Y4PdGa3 (No. 44); HISS; computed band gap 0.00 eV
Ga3AlTeSe3 (No. 156), external pressure of 3 GPa; PET-OMAD-S+D3(BJ) (machine-learned potential); cell volume per atom 22.7 Å³ per atom
Ru2NiPdSi2 (No. 123); RPA@r2SCAN; heat of formation -0.23 eV per atom
Mn3ZnC2 (No. 194), FM state; HSE06; computed band gap 0.00 eV
NiAs-type AlAs, (0001) biaxial strain, ε = +2%; PBEsol; DOS within ~0.2 eV of E_F 0.176 states/eV per atom; Fermi velocity averaged over the Fermi surface 7.323 10⁵ m/s; strain-induced change in total energy 5.705 meV/atom; average in-plane stress (tensile positive) 2.896 GPa
FeAg2CuO4 (No. 10); HSE06 (remark: doubtful); net spin moment 0.12 μ_B/atom
TiNBr (R-3m); evGW0@r2SCAN; computed band gap 1.86 eV
RuIrCo4 (No. 12); LDA; net spin moment 1.19 μ_B/atom
Ni3AgCuGa3 (No. 25), external pressure of 4 GPa; r2SCAN; DOS within ~0.2 eV of E_F 0.453 states/eV per atom
YCuO3 (No. 221); PBEsol; cell volume per atom 10.4 Å³ per atom
1T-NbS2; rVV10; DOS within ~0.2 eV of E_F 0.651 states/eV per atom; Fermi velocity averaged over the Fermi surface 4.137 10⁵ m/s; G_H 30.10 GPa; Hill Young's modulus E_H 74.47 GPa; ΔE (vs. R3m phase) 21.23 meV/atom; ν_VRH 0.237
Al8N4AsP3 (No. 8); PBEsol; cell volume per atom 14.8 Å³ per atom
V10MnCuSi4 (I-42m), at 5 GPa; BEEF-vdW; DOS within ~0.4 eV of E_F 0.769 states/eV per atom
LiYbTe2 (No. 74); HSE06; cell volume per atom 27.4 Å³ per atom
Ge2SnTe4 (No. 12); LDA (remark: doubtful: it includes the strain energy of another functional's geometry); heat of formation -0.07 eV per atom
Ba2Au6AlTl5 (Pm); PET-MAD-S 1.6 (machine-learned potential); heat of formation -0.40 eV per atom